With HSE06, we obtain for KCuAu2S2 (#12) a calculated direct gap Eg^dir of 2.42 eV, a calculated Eg (with SOC) of 1.70 eV and a calculated direct band gap with SOC of 2.28 eV.
With HSE06, we obtain for RbLiDy2O4 (#63) (remark: 4f levels left out) a calculated direct gap Eg^dir of 5.11 eV.